Compound	Case	Method	Remark	IR band intensity per simulation cell (sum over both field directions parallel to the surface) [km/mol]
α-cristobalite SiO2(101) with a single-silanol density of 4.9 nm⁻²	band of the torsion of OH bonded to Hf (one mode per cell) at the reacting site after the step Hf-O-H* + AlMe3 → Hf-O-AlMe2* + CH4 (earlier: HfCl4 binds at O-H and loses Cl as HCl, then H2O replaces the grafted group's Cl with OH, releasing HCl (three times)), supercell cross-section 1.6 nm²	DFT-PBEsol	not checked against measurements; the product may have lower forms; less sure, as it couples to atoms that were held; rough, from few k-points	35